Computed values

Within rev-vdW-DF2, Cl-precovered Rh(111) (6.0 Cl per nm²) with adsorbed CH2 (1.01 nm² cell) is found to have a closest C(ads)–Rh(surf) contact of 1.99 Å and an intra-adsorbate C–H bond length of 1.10 Å.

Within r²SCAN+rVV10, Si/C co-doped Al0.67Sc0.33N (8.33% Si on metal sites, 8.33% C on anion sites) constrained to the flat-layered hexagonal geometry (stress-free, one quasi-random Al28Sc16Si4C4N44 cell) (remark: the same calculation in HSE06 missed its lab check) is found to have a calculated bandgap (counting any defect levels) of 1.51 eV.

Within r²SCAN with HSE06 band edges, P on Mg's site in MgZn3Se4 (space group P-43m) (an ordered alloy) (remark: such peaks were too low in GaN) is found to have a PL peak position for radiative hole capture by the 0 charge state of 0.79 eV.

Within PBEsol, perovskite CaTiO3 with 3 Nd for Ca and 3 Al for Ti in 8 formula units (one quasi-random cell, stress-free, space group P1, pseudocubic axes a ≤ b ≤ c, single domain at 0 K and fixed strain) (remark: the same calculation in r2SCAN+rVV10 missed its lab check; the perovskite cell's tilts and polarity may come from its cation order; the cell is polar, so this may be a frozen ferroelectric's response; r2SCAN+rVV10 overestimates undoped CaTiO3's permittivity) is found to have a lowest eigenvalue of ε(0) of 40.9, an intermediate principal value of the static permittivity tensor of 62.9 and a static dielectric constant εs (largest principal component) of 74.7.

Within r²SCAN + Kubo-Greenwood on PBEsol geometries, Zr randomly substituted for Ru in hexagonal Ru (space group P63/mmc) (3.1 per 100 lattice sites, atoms at rest, averaged over directions) is found to have a residual electrical resistivity of 13.1 μΩ cm and a residual electrical resistivity normalized by defect concentration of 4.2 μΩ cm per % of sites.

one Na atom on free-standing monolayer 1H-WSe2 with two neighbouring Se vacancies in the upper face (where it lands from above) was studied in r²SCAN+rVV10, where its r_min(Na–Se) equals 3.19 Å.

The band of the antisymmetric N-H stretch of NH2 bonded to Si (one mode per cell) at the reacting site after the step Ru(dmbd)(CO)3 → Ru(dmbd)(CO)2* + CO (dmbd = 2,3-dimethylbutadiene) on NH2/NH-terminated β-Si3N4(0001) (6.0 NH2 nm⁻², 6.0 NH nm⁻²) (1.5 nm² cell) was studied in r²SCAN+rVV10 (remark: the product may have lower forms), where its mean internuclear distance r of the bonds taking part in the stretch equals 1.014 Å and its bond-parallel Cartesian force constant k∥ between the two bonded atoms equals 41.1 eV/Å².

Within r²SCAN on r²SCAN+rVV10 geometries, the reaction Si-O + H2S → Si-SH + H-O of one molecule with one Si-O bond in organosilicate glass (SiCOH) with one methyl group to three Si (modelled as Si30C10O55H30) (at one 1.63 Å bond picked for a low transition state, with the attacked Si bonded to 4 O, and the leaving O to 2 Si at an angle of 126° to the bond) (remark: barely checked against measurements; the glass is a bond-switching model; probably about 0.2 eV too low, to judge by coupled cluster on molecules) is found to have an E(TS) − E(free molecule) − E(empty glass) of 1.51 eV and a barrier to reaction from the molecule's energetically most favourable state beside the bond of 1.73 eV.

Within rev-vdW-DF2, the band of the rock of CH3 bonded to C (mixed with the rock of CH2 bonded to two C; rock of CH2 bonded to C and Si; one mode per cell) at the reacting site after the step Si-H* + Si(nPr)(OMe)3 → Si-Si(nPr)(OMe)2* + MeOH on hydrogen-terminated silicon (100)-(2×1) with one hydrogen atom at each end of every dimer (1.2 nm² cell) (remark: not checked against measurements; the product may have lower forms) is found to have an IIR per cell (E ⊥ surface) of 18 km/mol.

Within G0W0@ωB97X-D3(BJ)//ωB97X-D3(BJ), gaseous Ru(CO)5 (name: pentacarbonylruthenium) (remark: not checked against measurements) is found to have a binding energy of the occupied level numbered 1 from the HOMO, degenerate sets counted once of 8.5 eV, a binding energy of the occupied level numbered 2 from the HOMO, degenerate sets counted once of 10.4 eV, a binding energy of the occupied level numbered 3 from the HOMO, degenerate sets counted once of 14.6 eV, a binding energy of the occupied level numbered 4 from the HOMO, degenerate sets counted once of 15.3 eV, a binding energy of the occupied level numbered 5 from the HOMO, degenerate sets counted once of 15.9 eV and a binding energy of the occupied level numbered 6 from the HOMO, degenerate sets counted once of 16.2 eV.

Within PBEsol, a kink in the A step (close-packed, with a square microfacet) on the (111) surface of Ir (space group Fm-3m) (unreconstructed, from the vicinal (659) surface with kinks 9.5 Å apart and terraces 8.9 Å wide, mean over the Ir atoms with 10 neighbours within 3.25 Å) is found to have an atomic shift from the bulk-truncated position perpendicular to the vicinal plane (positive toward the vacuum) of 0.05 Å, an average bond length change relative to bulk of 0.1 % and a centre of the occupied d band (εd − EF) of -3.27 eV.

A Ga atom (bonded to 4 O; 2.35 Å from the defect) at interstitial H (charge +1; as a hydroxyl; nearest metals Ga at 2.3 Å, Ga at 2.3 Å, Ga at 2.5 Å, Ga at 2.5 Å and Ga at 3.1 Å) in amorphous Ga2O3 (a-Ga2O3) was studied in LAK on r²SCAN geometries (remark: such values missed their lab check; a learned potential made the glass), where its C_Q(⁷¹Ga) equals 19.8 MHz.

Within LDA on r²SCAN+rVV10 geometries, Si_Ga at the 180° domain wall parallel to (11-20) in hexagonal wurtzite GaN (the armchair inversion boundary, charge +1, one defect per 114 Å² of wall, wall moving held flat) (remark: not checked against measurements) is found to have a barrier to domain-wall motion in the defect-free reference, same wall area of 2.277 eV.

Sb on a lattice site (Sb_{Mo}) in cubic Mo (space group Im-3m) was studied in RPBE on r²SCAN geometries (remark: not checked against measurements), where its dissolution energy of Sb, referenced to bulk Sb equals 0.81 eV.

Within r²SCAN-D4//ωB97X-D3(BJ), the gas-phase abstraction Ti(N(CH3)2)3Cp + OH → Ti(CH3NCH2)(N(CH3)2)2Cp + H2O (remark: the same calculation in ωB97M-V missed its lab check on transition metals' reaction enthalpies) is found to have an enthalpy of reaction at 298 K of -124.8 kJ/mol.

Within PBE0-D3(BJ)//ωB97X-D3(BJ), the oxidative addition of HCl to Rh(hfac)(CO)2 in the gas phase, giving RhH(hfac)Cl(CO)2 (hfac: hexafluoroacetylacetonate) (remark: the same calculation in ωB97M-V missed its lab check on activation energies) is found to have a 298 K activation enthalpy for the singlet channel measured from the separated-reactant asymptote of 85.7 kJ/mol.

F on O's site next to a vacancy of Hf in HfSiO4 (space group I41/amd) (charge 0, spin 1/2, about C1 symmetry, nucleus: Hf with 8 O at 2.11 to 2.27 Å, 4.17 Å from the atom with the most spin) was studied in HSE06 (remark: this charge is never the stable one; the isotropic part lacks core polarization), where its isotropic component of the ¹⁷⁷Hf hyperfine tensor equals -1.34 MHz and its axial part (A∥ − A_iso)/2 of the ¹⁷⁷Hf hyperfine tensor equals 0.14 MHz.

the reaction Ti(CH3)2Cp2(g) + 1/2 Si2Cl6(g) + 11/2 H2(g) → TiSi(s) + 6 C2H4(g) + 3 HCl(g) was studied in rev-vdW-DF2 (remark: this method missed its lab check, putting depositions too far uphill), where its reaction energy (electronic) equals 3.29 eV, its reaction Gibbs energy at 200 °C with all gaseous species at partial pressures of 1 bar equals 1.56 eV, its reaction Gibbs energy at 300 °C with all gaseous species at partial pressures of 1 bar equals 1.11 eV and its reaction Gibbs energy at 400 °C with all gaseous species at partial pressures of 1 bar equals 0.68 eV.

Within HSE06, Pb on Zn's site in zinc-blende ZnS (space group F-43m) (in its lowest form at each charge) (remark: not checked against measurements) is found to have a diagonal component of the isotropic elastic dipole tensor, P11 = P22 = P33 (charge state 0, positive for lattice expansion) of 11.3 eV.

The reaction Y* + 3 F* + 3 HCOOH(g) → Y vacancy + Y(HCOO)3(g) + 3 HF(g) at a top Y atom (originally bonded to 8 F) on YF3 (010) surface (1.66 nm² cell) was studied in r²SCAN+rVV10 (remark: this method missed its lab check on which materials etch), where its ΔE_overall per atom removed equals 5.94 eV.

Within HSE06 on r²SCAN geometries, an O atom (bonded to 1 Ga and 2 Zn; to 2 Ga and 1 Zn without the defect; 3.75 Å from the defect) at an O vacancy (charge +2; the missing O was bonded to 2 Ga and 1 Zn; nearest metals Ga at 2.1 Å, Ga at 2.5 Å, Zn at 2.6 Å, Ga at 2.9 Å and Ga at 3.3 Å) in amorphous gallium-zinc oxide (5:1 Ga:Zn) (remark: such values missed their lab check; a learned potential made the glass; includes a lasting rearrangement of the glass; the sign means little, as η is near 1) is found to have a ¹⁷O quadrupolar coupling constant C_Q of 4.67 MHz.

atomic H adsorbed on Si-terminated IrSi(011) (axes b < a < c) precovered with 12.7 H per nm² (1.57 nm² cell) was studied in RPBE//rev-vdW-DF2 (remark: the same calculation in rev-vdW-DF2 missed its lab check on clean surfaces), where its formation energy with H2(g) as the reference state equals -0.11 eV and its ΔΔE_ads vs. clean surface (positive = weaker binding) equals 0.12 eV.

Within DD-PBE0 on HSE06 geometries, an O substitutional on N paired with a Li substitutional on Al (O_{N}–Li_{Al}) in w-AlN (charge 0, spin 1/2, about Cs symmetry, nucleus: Li with 3 N at 1.92 to 2.35 Å and 1 O at 2.03 Å, part of the defect, 2.35 Å from the atom with the most spin) (remark: the sign means little, as η is near 1) is found to have a quadrupole coupling constant χ(⁷Li) of -0.34 MHz.

A loss peak (mostly the O-H stretch of weakly hydrogen-bonded OH bonded to Si) in the infrared difference spectrum (after less before, reacting groups only, field normal to the surface, 20 cm-1 line width) of the step O-SiMe3* + AlCl3 → O-AlCl2* + SiMe3Cl (earlier: SiMe3(NMe2) binds at O-H and loses NMe2 as HNMe2) on α-cristobalite SiO2(101) with 4.9 single silanols per nm² (1.6 nm² cell) was studied in r²SCAN+rVV10 (remark: such values missed their lab check in r2SCAN+rVV10; the product may have lower forms), where its harmonic frequency equals 3692 cm⁻¹.